Computed values

Calculations on AlMnF5 (Immm) with r²SCAN yield a lowest ω_opt(Γ) (< 0 if imaginary) of 26.25 cm⁻¹.
Calculations on Ga8PAs5Sb2 (R3m) with PET-OMAD-S+D3(BJ) (machine-learned potential) yield a lowest ω_opt(Γ) (< 0 if imaginary) of 27.44 cm⁻¹, a Tr(κ_L)/3 at 300 K of 13.49 W/mK, a κ_L perpendicular to c at 300 K of 15.49 W/mK, a lattice thermal conductivity κ_L along c at 300 K of 9.472 W/mK and an average lattice thermal conductivity of the isotopically pure crystal at 300 K of 13.67 W/mK.